Sb substituting for Te (site 3 of 4) in Cd2ZnSeTe2 in P3m1 (1 in 16) was studied in vdW-DF (remark: doubtful: it includes the strain energy of another functional's geometry), where its substitution energy equals 1.33 eV. Nb2MoZn in P4/mmm was studied in LDA, where its density of states within about 0.2 eV of the Fermi level equals 0.513 states/eV per atom and its mean Fermi velocity equals 4.158 10⁵ m/s. CrGa<sub>3</sub> in P4<sub>2</sub>/mnm, No. 136 was studied in M11, where its calculated widest gap near the Fermi level equals 4.665 eV and its calculated gap between filled and empty levels equals 4.665 eV. Within r²SCAN, the (10-10) facet of BaInRh<sub>2</sub> in R-3m, No. 166 (5.3 Å film) is found to have a density of states within about 0.2 eV of the Fermi level of 0.690 states/eV per atom. The (100) facet of CuFrO in Cmcm, No. 63 (12.2 Å film) was studied in HISS+SOC, where its ionization energy equals 3.32 eV. Within r²SCAN, a neutral Ti-on-Mo antisite (site 1 of 4) in TiNbMo6 in Amm2 (32-atom cell) is found to have a density of states within about 0.4 eV of the Fermi level of 0.705 states/eV per atom. Within r²SCAN, a neutral vacant Ru site in PRuY in P-62m, No. 189 (27-atom cell) is found to have a density of states within about 0.4 eV of the Fermi level of 0.300 states/eV per atom. Within HSE06, a neutral Nb interstitial in TaNbC2 in P31m (36-atom cell, from the pure elements) (remark: doubtful: it includes the strain energy of another functional's geometry) is found to have a formation energy of 0.79 eV. An As atom occupying a Ge lattice site in stannite CZGeS (1 in 5) was studied in HSE06, where its lattice constant a equals 5.322 Å, its lattice constant c equals 10.76 Å, its mean distance from the doped site to its 4 nearest neighbours equals 2.353 Å and its change in volume per atom equals 0.775 %. A neutral Pd-on-Pt antisite defect in MgPdPtZr in F-43m, No. 216 (32-atom cell, from the pure elements) was studied in r²SCAN, where its formation energy equals 0.77 eV. Within HSE06, the (100) facet of PtRh<sub>3</sub> in I4/mmm, No. 139 (5.7 Å film) is found to have a density of states within about 0.2 eV of the Fermi level of 0.895 states/eV per atom. Within PBEsol, Hg substituting for Ga in LaCu2Ga3 in P6/mmm (1 in 18) is found to have a substitution energy of 0.52 eV.